Simulation summary

formula  symmetry  case  functional  remark  workfunction [eV]
Sn2Mn3  R-3m  (10-11) slab, 4.5 Å thick  PBEsol+SOC  not the ground state; doubtful  4.67
Pt2Ga2Al  P-3m1  (11-20) surface, 12.7 Å film  HSE06  -  4.82
AgPd5  -  (010) slab, t ≈ 12 Å, outermost Pd atoms replaced with Au  PBEsol  -  5.27
Mn2Co2SiGe  P-6m2  (11-20) surface, 7.9 Å film  vdW-DF2  -  4.99